{"formula": "monoclinic La6P5", "sg": "C2/m, #12", "xc": "r²SCAN+rVV10", "magnetisation [T]": 0.038, "spin polarisation at Fermi level [%]": -8}
{"formula": "triclinic C12H9Cl4N2O2", "sg": "P-1, #2", "xc": "r²SCAN+rVV10", "electron density of states mass [m_e]": 6.7, "effective density of conduction states at 300 K [per cm³]": 4.3e+20, "distance to the next conduction band [eV]": 0.82, "hole mass [m_e]": 50, "hole density of states mass [m_e]": 13, "effective density of valence states at 300 K [per cm³]": 1.2e+21}
{"formula": "cubic Hf3Co6Si2", "sg": "Im-3m, #229", "xc": "r2SCAN", "states at the Fermi level [per eV per atom]": 0.70}
{"formula": "orthorhombic CdZr2TeO8", "sg": "Cmmm, #65", "xc": "r2SCAN", "hole mass (along b) [m_e]": 0.58, "hole mass (along c) [m_e]": 1.0, "hole mass (along a) [m_e]": 19}